Simulation summary

| Formula | System | Method | Remark | Atomic charge of Hf from Bader analysis [e] | Total net charge on the ligands (Bader) [e] | Hf atom outward displacement [Å] | Shortest bond distance from the Hf atom to the surface [Å] | Remaining surface coordination of the Hf atom, ligands excluded |
|---|---|---|---|---|---|---|---|---|
| fluorine-terminated m-HfO2(-111) with a F surface density of 18.3 nm⁻² | top Hf atom (originally bonded to 6 F; already out on the surface, 6.3 Å from its lattice site) carrying 2 CF3COO (the surface has 2 F fewer), restructured surface, 1.31 nm² supercell | r2SCAN+rVV10 | the surface has many rebuilt forms, and lower ones may exist; the surface is metastable, as it has a lower form | 2.87 | -1.42 | -0.46 | 2.08 | 2 |